At the GGA-PBEsol level, Hf2Nb2N3 (R3m) shows a density of 11.22 g/cm^3, a mean NN distance of 2.200 Å, a lattice parameter along the a axis of 3.106 Å, a unit-cell parameter c of 31.06 Å and a ⟨d⟩ from the Nb site to its 6 NNs of 2.215 Å.